Compound; Symmetry; Theory; B_0 [GPa]
tetragonal ErBi₂O₄Cl; P4/mmm, No. 123; r2SCAN; 80
monoclinic Sr₃CuPtO₆; C2/c, No. 15; r2SCAN; 108
orthorhombic Ca₄AgAu₃; Pmm2, No. 25; r2SCAN; 49
hexagonal Ta₆CoGa₂; P6̄2m, No. 189; r2SCAN; 210
YCoB; P4/nmm; r2SCAN+rVV10; 98
NbMo8; I4/mmm; r2SCAN; 261
tetragonal Sr₂YAg₂; P4/mbm, No. 127; r2SCAN; 36
monoclinic CrRhPt; C2/m, No. 12; r2SCAN; 221
cubic PtAlSn; F4̄3m, No. 216; r2SCAN; 133
monoclinic Am(IO₃)₃; P2₁/c, No. 14; r2SCAN; 30
W2IrPt; Pmmm; r2SCAN; 337
orthorhombic Cu₁₁Sb₃; Amm2, No. 38; r2SCAN; 119